DFT results

When a (100)-oriented film of Au2Cu8Si (film thickness ~13 Å, plane indexed on the ordered lattice, Li replacing the outermost Au atoms) is calculated with DFT (r2SCAN), the work function φ is 3.00 eV.

We ran GAM on the (1 0 0) face of HgP2 in Pna2_1, #33 (4.9 Å thick film) (remark: doubtful: it includes the strain energy of another functional's geometry) and found that its specific surface energy is 0.28 J/m2.